Relaxed structures from a DFT study of interstitial O near the interface of amorphous Al2O3 on β-Ga2O3(-201)

They can include metastable forms and reference structures, such as a clean host or a free molecule. Learned potentials proposed many of the starting structures, and made any amorphous part.

A periodic cell (Al48Ga60O163, charge -2), relaxed in HSE06:
271
Lattice="10.5862 0 0 0.3246 10.5813 0 0 0 25.3893" pbc="T T T"
Al 0.453 9.949 0.019
Ga 5.958 8.697 0.107
Ga 3.66 6.676 0.211
Ga 9.865 2.273 0.342
Ga 7.825 0.159 0.416
Ga 1.679 4.255 0.436
O 3.365 4.873 0.828
O 5.436 6.955 0.772
O 7.597 9.09 1.02
O 0.979 2.685 1.077
O 0.386 5.529 1.07
O 4.758 9.969 1.11
O 9.586 0.479 1.171
O 3.877 1.923 1.243
O 6.199 4.026 1.161
O 8.382 6.143 1.169
O 6.641 1.446 1.267
O 2.603 7.706 1.295
O 10.483 8.506 1.315
O 1.84 10.439 1.319
O 8.814 3.396 1.429
Ga 6.445 5.903 2.014
Ga 4.331 3.778 2.089
Ga 2.067 1.619 2.233
Ga 8.683 8.044 2.181
Ga 3.209 9.292 2.169
Ga 1.032 7.206 2.259
Ga 5.061 0.809 2.424
Ga 7.265 2.914 2.484
Ga 9.374 4.961 2.486
Ga 10.837 10.125 2.624
O 4.931 5.33 3.116
O 7.108 7.382 3.136
O 2.753 3.23 3.157
O 3.308 0.403 3.303
O 5.499 2.542 3.34
O 9.89 6.733 3.264
O 7.662 4.653 3.366
O 2.076 6.04 3.427
O 4.288 8.196 3.413
O 1.476 8.85 3.415
O 9.245 9.471 3.436
O 0.614 1.098 3.473
O 6.455 10.265 3.503
O 8.325 1.775 3.597
O 10.525 3.941 3.567
Ga 3.782 6.51 3.968
Ga 5.984 8.549 4.021
Ga 1.657 4.373 4.083
Ga 7.789 0.116 4.164
Ga 10.004 2.281 4.158
Ga 9.763 6.898 5.148
Ga 3.198 0.533 5.171
Ga 5.385 2.66 5.209
Ga 7.57 4.782 5.224
Ga 1.383 8.969 5.265
O 4.907 0.964 5.7
O 7.089 3.089 5.735
O 9.282 5.215 5.711
O 0.871 7.279 5.722
O 3.08 9.434 5.73
O 1.507 4.499 5.941
O 3.683 6.611 5.866
O 8.616 8.073 5.947
O 5.872 8.712 5.894
O 7.692 0.27 5.995
O 2.07 1.729 5.974
O 9.886 2.407 5.998
O 4.235 3.853 5.956
O 6.423 5.973 5.959
O 10.796 10.183 5.983
Ga 4.109 8.361 6.949
Ga 0.506 1.15 7.008
Ga 8.114 2.047 7.026
Ga 2.688 3.265 7
Ga 10.3 4.163 7.004
Ga 4.865 5.396 6.969
Ga 1.904 6.249 6.978
Ga 7.066 7.506 6.981
Ga 9.239 9.605 7.011
Ga 6.265 10.498 6.986
O 2.532 7.803 7.938
O 4.711 9.911 7.947
O 9.319 0.803 7.998
O 6.539 1.475 7.978
O 0.929 2.923 8.008
O 8.731 3.608 7.984
O 3.112 5.04 8
O 0.347 5.687 7.999
O 5.289 7.14 7.986
O 7.465 9.248 7.989
O 1.562 0.064 8.198
O 3.744 2.192 8.203
O 5.916 4.325 8.207
O 8.112 6.43 8.206
O 10.311 8.506 8.177
Ga 3.252 0.513 8.779
Ga 5.414 2.662 8.817
Ga 7.59 4.779 8.831
Ga 9.786 6.87 8.834
Ga 1.393 8.973 8.796
Ga 9.184 0.939 9.883
Ga 0.813 3.05 9.89
Ga 2.997 5.158 9.891
Ga 5.209 7.263 9.875
Ga 7.375 9.394 9.886
O 9.12 9.774 10.285
O 0.315 1.356 10.372
O 2.526 3.467 10.405
O 4.699 5.586 10.413
O 6.907 7.701 10.395
O 5.844 0.018 10.546
O 8.024 2.205 10.53
O 3.125 0.612 10.615
O 10.256 4.27 10.649
O 4.033 8.424 10.645
O 1.295 9.083 10.635
O 5.298 2.809 10.663
O 7.503 4.934 10.675
O 1.851 6.346 10.682
O 9.688 7.015 10.689
Ga 1.383 0.266 11.604
Ga 6.498 1.549 11.639
Ga 4.674 9.992 11.65
Ga 3.555 2.432 11.729
Ga 8.666 3.694 11.65
Ga 5.702 4.565 11.723
Ga 0.284 5.789 11.733
Ga 2.491 7.864 11.707
Ga 10.058 8.78 11.703
Ga 7.913 6.719 11.78
O 7.739 0.371 12.427
O 1.962 1.824 12.569
O 6.33 6.122 12.646
O 10.758 10.302 12.607
O 4.742 1.186 12.67
O 6.93 3.337 12.726
O 4.13 4.002 12.714
O 8.495 8.286 12.69
O 2.909 9.605 12.677
O 9.724 2.594 12.774
O 9.145 5.454 12.808
O 0.716 7.546 12.783
O 5.709 8.922 12.844
O 1.342 4.692 12.896
O 3.487 6.815 13.024
Ga 9.233 0.916 13.304
Ga 0.827 3.003 13.367
Ga 5.207 7.275 13.538
Ga 7.312 9.572 13.536
Ga 2.974 5.149 13.628
Al 2.852 9.725 14.448
O 6.522 0.606 14.498
Al 4.831 1.194 14.548
Al 6.807 3.65 14.511
Al 0.639 7.628 14.591
Al 9.187 5.44 14.655
O 8.522 3.821 15.01
O 4.461 10.14 15.013
O 1.275 0.15 15.147
O 9.132 0.886 15.139
O 5.714 4.951 15.113
O 0.255 5.971 15.091
O 3.354 2.2 15.189
O 0.658 2.807 15.159
O 2.237 8.208 15.152
O 5.684 2.597 15.285
O 8.089 6.571 15.443
O 5.297 7.432 15.352
O 10.081 8.694 15.413
O 7.381 9.111 15.395
O 2.858 4.858 15.466
Al 4.354 3.701 15.811
Al 1.836 1.651 15.929
Al 7.38 0.451 16.033
Al 9.616 2.676 16.129
Al 6.448 6.218 16.16
Al 5.594 9.014 16.175
Al 10.549 10.311 16.161
Al 8.58 8.146 16.372
Al 1.29 5.187 16.511
Al 2.373 8.336 16.95
O 8.026 2.12 17.038
O 10.292 4.231 16.986
O 5.743 0.03 17.119
O 0.136 1.366 17.104
O 8.796 10.127 17.235
O 1.502 6.848 17.334
O 3.968 9.046 17.316
O 6.636 7.791 17.387
O 2.633 1.035 17.516
O 4.594 3.716 17.53
O 7.035 5.066 17.484
O 1.074 9.459 17.477
O 9.347 7.172 17.736
Al 4.126 0.14 17.881
Al 7.329 3.351 18.145
O 1.853 4.339 18.107
Al 1.118 0.447 18.26
Al 8.374 5.819 18.415
Al 7.748 0.491 18.724
Al 10.608 4.121 18.742
Al 3.489 4.204 18.713
Al 0.354 7.467 18.7
O 8.737 4.15 19.001
O 6.592 1.977 19.1
Al 6.625 8.147 19.119
O 4.376 0.454 19.643
O 10.663 5.813 19.559
O 4.077 5.57 19.715
O 7.535 6.706 19.726
O 2.089 7.944 19.658
O 7.515 9.569 19.651
O 4.933 8.302 19.768
O 1.116 0.207 19.938
O 9.034 0.682 19.897
O 0.458 2.823 19.886
O 10.293 8.62 19.926
O 3.476 2.962 20.026
Al 5.185 2.138 20.235
Al 3.569 7.191 20.163
Al 10.451 1.302 20.849
Al 1.925 3.033 20.834
Al 1.212 9.161 20.823
Al 9.018 9.607 20.826
Al 4.421 9.725 20.769
O 5.82 3.744 20.995
Al 4.989 5.3 21.329
Al 0.29 5.803 21.292
Al 7.974 6.474 21.409
O 1.625 4.639 21.676
O 2.906 9.453 21.751
O 5.402 1.497 21.946
O 9.218 5.236 21.882
O 4.051 6.868 21.85
O 8.622 8.026 21.911
O 10.572 10.262 21.904
O 1.567 1.81 21.984
O 0.876 7.29 22.014
O 6.374 6.26 22.062
O 5.505 9.344 22.105
O 9.46 2.208 22.247
O 8.119 10.52 22.339
Al 6.134 0.093 22.741
Al 5.594 3.147 22.751
O 4.265 4.41 22.772
Al 5.46 7.656 22.816
Al 8.871 3.736 22.907
Al 9.256 0.638 23.194
Al 2.621 4.769 23.154
O 7.174 3.708 23.509
Al 3.093 9.421 23.537
Al 8.606 8.318 23.646
Al 1.724 1.728 23.69
Al 0.956 7.371 23.729
O 6.901 7.977 23.983
O 3.038 0.534 24.119
O 2.043 3.421 24.157
O 2.176 6.134 24.227
O 4.252 8.176 24.199
O 9.841 7.058 24.251
O 1.516 8.955 24.254
O 0.223 1.035 24.367
O 5.255 2.417 24.403
O 9.727 4.145 24.429
O 9.409 9.735 24.401
O 6.18 10.51 24.502
O 8.243 1.681 24.69
Al 6.799 2.878 25.146
Al 4.476 0.975 25.15
Al 9.57 5.669 25.299

A periodic cell (Al48Ga60O163, charge +2), relaxed in HSE06:
271
Lattice="10.5862 0 0 0.3246 10.5813 0 0 0 25.3893" pbc="T T T"
Al 0.474 9.934 0.025
Ga 5.977 8.682 0.114
Ga 3.684 6.656 0.213
Ga 9.885 2.253 0.346
Ga 7.84 0.143 0.417
Ga 1.696 4.234 0.431
O 3.38 4.855 0.818
O 5.452 6.943 0.773
O 7.611 9.078 1.029
O 0.993 2.671 1.076
O 6.214 4.014 1.146
O 0.407 5.512 1.067
O 4.773 9.954 1.097
O 9.597 0.469 1.176
O 3.893 1.911 1.227
O 8.397 6.126 1.155
O 6.658 1.431 1.253
O 2.618 7.688 1.283
O 10.491 8.492 1.31
O 1.852 10.428 1.313
O 8.821 3.379 1.41
Ga 6.459 5.882 1.996
Ga 4.346 3.758 2.064
Ga 3.219 9.279 2.139
Ga 2.08 1.6 2.218
Ga 1.039 7.187 2.226
Ga 8.695 8.023 2.172
Ga 5.073 0.793 2.396
Ga 7.273 2.896 2.46
Ga 9.378 4.943 2.462
Ga 10.843 10.11 2.616
O 4.941 5.309 3.109
O 7.122 7.358 3.138
O 2.768 3.208 3.153
O 9.891 6.71 3.249
O 3.32 0.39 3.282
O 5.509 2.525 3.319
O 7.667 4.632 3.348
O 2.065 6.036 3.421
O 4.283 8.197 3.408
O 1.482 8.832 3.397
O 0.626 1.075 3.482
O 9.259 9.448 3.451
O 6.452 10.265 3.506
O 8.316 1.774 3.609
O 10.511 3.932 3.57
Ga 3.781 6.5 3.91
Ga 1.653 4.358 4.032
Ga 5.988 8.54 3.974
Ga 7.794 0.103 4.135
Ga 10.007 2.263 4.129
Ga 3.191 0.524 5.125
Ga 9.75 6.873 5.106
Ga 5.379 2.645 5.162
Ga 7.558 4.761 5.182
Ga 1.369 8.96 5.222
O 4.881 0.971 5.719
O 9.249 5.211 5.736
O 0.831 7.294 5.737
O 3.045 9.449 5.744
O 7.058 3.091 5.769
O 3.66 6.611 5.834
O 4.235 3.83 5.946
O 1.482 4.487 5.905
O 6.416 5.948 5.947
O 5.864 8.714 5.867
O 7.685 0.254 5.987
O 2.058 1.703 5.958
O 9.865 2.386 5.99
O 8.616 8.039 5.951
O 10.79 10.158 5.997
Ga 2.666 3.253 6.921
Ga 4.838 5.396 6.898
Ga 1.888 6.241 6.904
Ga 7.049 7.486 6.917
Ga 4.088 8.356 6.883
Ga 6.249 10.474 6.935
Ga 0.5 1.13 6.962
Ga 8.107 2.015 6.982
Ga 10.287 4.143 6.958
Ga 9.23 9.576 6.964
O 3.075 5.033 7.932
O 5.269 7.153 7.923
O 2.521 7.78 7.949
O 9.3 0.785 8.007
O 6.545 1.437 8.005
O 0.916 2.906 7.968
O 8.733 3.554 8.027
O 0.349 5.66 7.996
O 7.454 9.217 7.958
O 4.708 9.885 7.956
O 1.516 0.076 8.236
O 3.684 2.198 8.2
O 5.862 4.353 8.227
O 8.068 6.427 8.236
O 10.247 8.533 8.247
Ga 3.229 0.497 8.722
Ga 5.374 2.654 8.689
Ga 7.568 4.754 8.748
Ga 9.775 6.844 8.778
Ga 1.371 8.961 8.759
Ga 9.18 0.93 9.842
Ga 0.82 3.05 9.802
Ga 2.862 5.226 9.757
Ga 5.115 7.364 9.751
Ga 7.359 9.305 9.795
O 4.554 5.701 10.291
O 0.262 1.419 10.426
O 2.496 3.53 10.388
O 6.818 7.662 10.4
O 8.981 9.856 10.434
O 6.125 10.48 10.525
O 3.1 0.664 10.599
O 5.304 2.779 10.592
O 10.279 4.295 10.58
O 3.949 8.48 10.601
O 1.217 9.132 10.637
O 8.024 2.13 10.73
O 7.435 4.798 10.686
O 1.778 6.399 10.651
O 9.622 7.01 10.661
Ga 6.424 1.368 11.441
Ga 5.585 4.678 11.387
Ga 8.815 3.707 11.546
Ga 1.307 0.308 11.622
Ga 3.503 2.388 11.574
Ga 4.581 9.971 11.628
Ga 0.258 5.836 11.697
Ga 7.875 6.667 11.712
Ga 2.421 7.912 11.663
Ga 10.052 8.782 11.663
O 1.965 1.857 12.6
O 4.161 4.035 12.569
O 6.263 6.039 12.595
O 10.638 10.356 12.616
O 4.706 1.163 12.657
O 8.484 8.219 12.657
O 2.843 9.646 12.665
O 7.425 0.522 12.839
O 1.31 4.702 12.836
O 9.12 5.447 12.754
O 0.662 7.586 12.787
O 5.66 8.912 12.819
O 9.659 2.657 12.865
O 3.459 6.863 12.924
O 6 3.148 13.035
Ga 9.144 0.959 13.365
Ga 0.81 3.03 13.394
Ga 7.325 9.394 13.423
O 7.026 3.676 13.466
Ga 2.947 5.201 13.482
Ga 5.166 7.26 13.458
Al 2.802 9.782 14.44
Al 4.701 1.272 14.494
Al 9.177 5.563 14.6
Al 0.572 7.705 14.612
O 4.462 10.215 14.919
O 1.31 0.302 15.137
O 6.293 1.755 15.099
O 0.227 6.035 15.109
O 9.057 1.006 15.2
O 0.803 2.943 15.221
O 8.743 3.97 15.198
O 2.169 8.291 15.157
O 2.905 5.069 15.272
O 8.026 6.714 15.329
O 5.336 7.409 15.289
O 7.264 9.492 15.269
O 3.574 2.37 15.357
O 9.987 8.801 15.42
Al 7.055 3.367 15.482
O 5.702 4.594 15.468
Al 1.929 1.74 15.991
Al 6.457 6.23 16.109
Al 7.252 0.613 16.151
Al 9.79 2.841 16.242
Al 4.091 3.95 16.177
Al 5.532 9.076 16.154
Al 10.496 10.418 16.183
Al 8.494 8.256 16.418
Al 1.422 5.223 16.479
O 7.827 2.505 16.926
Al 2.322 8.373 16.971
O 5.641 0.076 17.095
O 0.074 1.434 17.143
O 10.599 4.215 17.243
O 3.939 9.074 17.237
O 1.518 6.837 17.348
O 6.727 7.976 17.311
O 8.693 10.286 17.283
O 1.039 9.537 17.439
O 2.608 1.072 17.546
O 2.746 4.255 17.457
O 7.041 5.243 17.465
O 9.342 7.209 17.722
O 5.155 3.492 17.794
Al 4.083 0.141 17.931
Al 1.067 0.491 18.306
Al 7 3.433 18.298
Al 8.329 5.919 18.434
Al 0.369 7.422 18.733
Al 3.852 4.117 18.799
Al 7.798 0.429 18.92
Al 10.297 4.09 18.967
O 8.547 4.212 19.045
Al 6.632 8.196 19.124
O 6.704 1.85 19.196
O 10.708 5.751 19.58
O 2.116 7.902 19.623
O 4.386 0.435 19.665
O 4.195 5.576 19.691
O 7.52 6.763 19.749
O 4.931 8.327 19.701
O 7.564 9.537 19.736
O 9.17 0.636 19.925
O 0.514 2.832 19.863
O 10.329 8.573 19.945
O 1.189 0.165 19.96
O 3.499 2.919 20.034
Al 3.612 7.178 20.15
Al 5.235 2.042 20.273
Al 4.441 9.701 20.8
Al 10.553 1.241 20.939
Al 1.961 3.04 20.861
O 5.845 3.715 20.912
Al 1.259 9.101 20.863
Al 9.096 9.554 20.921
Al 5.055 5.295 21.346
Al 0.341 5.811 21.338
Al 8.009 6.472 21.436
O 1.677 4.642 21.676
O 4.112 6.855 21.821
O 2.943 9.409 21.762
O 9.263 5.215 21.855
O 10.633 10.212 21.944
O 5.443 1.463 21.961
O 1.577 1.795 21.979
O 0.938 7.309 22.011
O 8.682 8.001 21.951
O 6.424 6.227 22.091
O 5.571 9.307 22.078
O 9.512 2.186 22.242
O 8.17 10.516 22.328
Al 5.633 3.115 22.749
O 4.307 4.373 22.731
Al 6.185 0.053 22.752
Al 5.502 7.64 22.837
Al 8.91 3.708 22.909
Al 9.277 0.632 23.231
Al 2.676 4.748 23.17
O 7.207 3.683 23.475
Al 3.12 9.403 23.559
Al 1.748 1.709 23.701
Al 1.002 7.362 23.744
Al 8.645 8.28 23.697
O 6.934 7.959 23.993
O 3.068 0.523 24.102
O 2.077 3.401 24.149
O 2.224 6.123 24.212
O 9.889 7.028 24.246
O 4.287 8.161 24.189
O 1.545 8.945 24.267
O 0.246 1.019 24.37
O 5.286 2.407 24.392
O 9.761 4.128 24.419
O 9.429 9.718 24.414
O 6.21 10.491 24.5
O 8.27 1.662 24.675
Al 4.504 0.967 25.136
Al 6.829 2.868 25.137
Al 9.594 5.644 25.295

A periodic cell (Al48Ga60O162), relaxed in r2SCAN:
270
Lattice="10.5862 0 0 0.3246 10.5813 0 0 0 25.3893" pbc="T T T"
Al 0.464 9.949 0.022
Ga 5.971 8.691 0.115
Ga 3.681 6.669 0.208
Ga 9.882 2.267 0.346
Ga 7.83 0.154 0.41
Ga 1.696 4.247 0.445
O 3.383 4.868 0.829
O 5.45 6.949 0.781
O 7.607 9.085 1.031
O 0.991 2.682 1.089
O 0.405 5.528 1.075
O 4.773 9.96 1.105
O 9.593 0.476 1.178
O 3.89 1.922 1.238
O 6.213 4.027 1.16
O 8.395 6.143 1.162
O 6.653 1.438 1.266
O 2.615 7.7 1.282
O 10.493 8.499 1.308
O 1.854 10.436 1.314
O 8.821 3.39 1.418
Ga 6.46 5.89 2.015
Ga 4.346 3.766 2.086
Ga 2.083 1.606 2.23
Ga 1.046 7.19 2.242
Ga 8.694 8.03 2.178
Ga 3.222 9.281 2.16
Ga 5.079 0.793 2.415
Ga 7.276 2.899 2.48
Ga 9.388 4.95 2.477
Ga 10.847 10.114 2.625
O 4.948 5.311 3.131
O 2.773 3.211 3.168
O 7.126 7.362 3.152
O 3.324 0.387 3.296
O 5.512 2.527 3.337
O 9.901 6.717 3.259
O 7.674 4.639 3.361
O 2.079 6.033 3.43
O 4.292 8.19 3.419
O 1.494 8.834 3.406
O 0.635 1.078 3.488
O 9.264 9.447 3.454
O 6.46 10.256 3.515
O 8.331 1.767 3.603
O 10.529 3.933 3.574
Ga 3.792 6.496 3.956
Ga 5.994 8.534 4.014
Ga 10.016 2.266 4.147
Ga 1.668 4.359 4.071
Ga 7.801 0.101 4.155
Ga 9.765 6.877 5.13
Ga 3.203 0.515 5.153
Ga 5.388 2.642 5.194
Ga 7.571 4.763 5.208
Ga 1.392 8.948 5.245
O 4.902 0.954 5.722
O 9.275 5.203 5.732
O 0.86 7.273 5.744
O 7.083 3.078 5.758
O 3.078 9.426 5.753
O 4.234 3.835 5.945
O 1.506 4.482 5.938
O 6.419 5.954 5.948
O 3.677 6.598 5.867
O 8.617 8.05 5.945
O 5.871 8.7 5.9
O 7.693 0.254 5.998
O 2.073 1.709 5.964
O 9.882 2.385 5.998
O 10.802 10.16 5.977
Ga 4.863 5.374 6.945
Ga 4.111 8.341 6.941
Ga 0.514 1.126 6.981
Ga 8.114 2.02 7.015
Ga 2.691 3.244 6.974
Ga 10.301 4.135 6.986
Ga 1.912 6.224 6.956
Ga 7.064 7.481 6.957
Ga 9.244 9.58 6.981
Ga 6.264 10.475 6.974
O 9.326 0.766 7.998
O 6.553 1.437 8.012
O 0.932 2.892 7.995
O 8.745 3.562 8.017
O 3.117 5.013 7.993
O 0.364 5.649 8.009
O 5.289 7.11 7.981
O 2.541 7.767 7.959
O 7.47 9.219 7.987
O 4.728 9.877 7.983
O 1.552 0.054 8.211
O 3.73 2.183 8.213
O 5.901 4.313 8.218
O 8.097 6.416 8.213
O 10.281 8.515 8.217
Ga 3.25 0.494 8.758
Ga 5.41 2.64 8.796
Ga 7.589 4.753 8.801
Ga 9.791 6.839 8.789
Ga 1.395 8.949 8.768
Ga 5.19 7.22 9.849
Ga 7.362 9.34 9.847
Ga 9.206 0.892 9.852
Ga 0.806 3.024 9.852
Ga 2.989 5.133 9.861
O 0.318 1.336 10.397
O 2.503 3.452 10.421
O 6.88 7.662 10.422
O 9.05 9.791 10.413
O 4.679 5.559 10.451
O 3.135 0.608 10.618
O 8.039 2.092 10.61
O 10.239 4.22 10.636
O 4.019 8.391 10.633
O 1.276 9.068 10.626
O 6.195 10.543 10.601
O 5.286 2.764 10.666
O 7.488 4.878 10.668
O 1.842 6.315 10.677
O 9.685 6.974 10.656
Ga 1.37 0.249 11.604
Ga 6.491 1.501 11.625
Ga 8.674 3.637 11.635
Ga 10.1 8.714 11.649
Ga 4.656 9.944 11.614
Ga 3.541 2.397 11.677
Ga 5.69 4.512 11.729
Ga 0.271 5.748 11.691
Ga 7.905 6.608 11.708
Ga 2.471 7.837 11.682
O 1.992 1.778 12.623
O 10.723 10.26 12.617
O 4.75 1.138 12.692
O 6.932 3.267 12.706
O 4.122 3.943 12.743
O 6.338 6.044 12.699
O 8.547 8.151 12.667
O 2.898 9.584 12.655
O 7.518 0.421 12.832
O 9.714 2.545 12.798
O 9.138 5.405 12.77
O 0.711 7.532 12.773
O 5.687 8.867 12.841
O 1.304 4.664 12.884
O 3.462 6.802 13.023
Ga 9.225 0.866 13.329
Ga 0.818 2.968 13.36
Ga 7.374 9.32 13.411
Ga 5.183 7.224 13.505
Ga 2.934 5.128 13.563
Al 2.82 9.72 14.417
Al 4.705 1.161 14.483
Al 6.937 3.357 14.493
Al 9.166 5.478 14.602
Al 0.581 7.672 14.585
O 4.48 10.12 14.931
O 6.311 1.755 14.994
O 8.572 3.835 14.997
O 1.313 0.227 15.116
O 0.219 6.007 15.078
O 2.191 8.241 15.149
O 9.091 0.962 15.165
O 0.747 2.882 15.183
O 5.763 4.536 15.182
O 3.543 2.279 15.256
O 5.356 7.319 15.35
O 7.275 9.461 15.255
O 2.845 4.939 15.442
O 8.046 6.64 15.364
O 10.003 8.766 15.391
Al 4.219 3.847 15.881
Al 1.872 1.694 15.952
Al 7.33 0.657 16.1
Al 6.493 6.059 16.056
Al 9.653 2.74 16.157
Al 5.577 9.024 16.172
Al 10.51 10.364 16.175
Al 8.489 8.273 16.426
Al 1.248 5.239 16.505
O 10.276 4.285 17.009
Al 2.349 8.37 16.957
O 5.682 0.117 17.059
O 0.131 1.413 17.097
O 8.041 2.232 17.052
O 8.732 10.189 17.228
O 1.475 6.882 17.315
O 6.746 8.003 17.328
O 3.967 9.075 17.256
O 1.057 9.52 17.449
O 2.633 1.075 17.508
O 4.62 3.705 17.536
O 7.056 5.119 17.486
O 9.344 7.227 17.705
Al 4.118 0.17 17.9
O 1.885 4.352 18.05
Al 7.357 3.397 18.225
Al 1.101 0.496 18.28
Al 8.413 5.871 18.425
Al 3.5 4.217 18.727
Al 0.352 7.499 18.702
Al 7.774 0.513 18.799
Al 10.627 4.146 18.762
O 8.749 4.203 19.042
O 6.616 1.983 19.111
Al 6.652 8.21 19.112
O 10.685 5.842 19.547
O 4.386 0.475 19.643
O 2.108 7.972 19.61
O 4.103 5.594 19.677
O 7.547 6.761 19.707
O 4.946 8.341 19.715
O 7.533 9.614 19.686
O 1.159 0.211 19.946
O 9.1 0.711 19.89
O 0.5 2.834 19.869
O 10.302 8.645 19.923
O 3.487 2.974 20.02
Al 3.59 7.216 20.132
Al 5.196 2.15 20.249
Al 1.235 9.161 20.844
Al 4.439 9.742 20.778
Al 10.502 1.315 20.883
Al 1.949 3.05 20.854
Al 9.049 9.627 20.869
O 5.841 3.762 20.965
Al 5.011 5.322 21.315
Al 0.314 5.835 21.293
Al 7.993 6.503 21.403
O 1.645 4.662 21.672
O 4.077 6.893 21.815
O 2.929 9.459 21.753
O 5.408 1.512 21.945
O 9.243 5.265 21.866
O 8.643 8.051 21.922
O 10.598 10.273 21.915
O 1.581 1.815 21.986
O 6.396 6.272 22.049
O 0.909 7.335 21.991
O 5.549 9.347 22.085
O 9.494 2.23 22.24
O 8.142 10.571 22.315
Al 6.158 0.108 22.738
O 4.284 4.424 22.749
Al 5.618 3.166 22.75
Al 5.483 7.665 22.819
Al 8.9 3.758 22.898
Al 9.266 0.665 23.21
Al 2.643 4.774 23.163
O 7.2 3.729 23.495
Al 3.111 9.429 23.547
Al 1.744 1.73 23.7
Al 0.984 7.385 23.722
Al 8.627 8.302 23.672
O 6.919 7.969 23.99
O 3.063 0.542 24.115
O 2.068 3.423 24.159
O 2.2 6.147 24.216
O 9.872 7.056 24.241
O 4.275 8.181 24.192
O 1.531 8.968 24.252
O 0.238 1.04 24.369
O 5.279 2.433 24.398
O 9.76 4.152 24.42
O 9.414 9.741 24.398
O 6.208 10.516 24.498
O 8.26 1.686 24.68
Al 4.501 0.988 25.144
Al 6.826 2.898 25.14
Al 9.592 5.671 25.296
